Simulation summary

Crystal; Symmetry; Case; Theory; Maximum distance from C to its first-shell neighbors [Å]; Strain perpendicular to the (001) plane [%]
monoclinic CN2Ti3; C2/m; -1% (001) biaxial strain; GGA-PBEsol; 2.118; 0.616